trigonal Ca3Sc2HfO9 (P-3m1, trigonal), on the lattice of Ba3Sc2HfO9
functional: PBEsol
density of electronic states g(E) within roughly 0.4 eV on either side of the Fermi level: 0.743 states/eV per atom

trigonal Hf2TaZrS8 (P3m1, trigonal)
functional: vdW-DF-C09
density of electronic states g(E) within roughly 0.4 eV on either side of the Fermi level: 0.239 states/eV per atom

monoclinic Ti8CdCu3 (C2/m, monoclinic), +1.2% uniaxial strain along [001]
functional: PBEsol
density of electronic states g(E) within roughly 0.4 eV on either side of the Fermi level: 0.917 states/eV per atom
strain energy per atom: 0.566 meV/atom
longitudinal stress in uniaxial tension (+) or compression (−): 0.742 GPa

orthorhombic ScTiNi (Pnma, orthorhombic)
functional: optB88-vdW
density of electronic states g(E) within roughly 0.4 eV on either side of the Fermi level: 0.912 states/eV per atom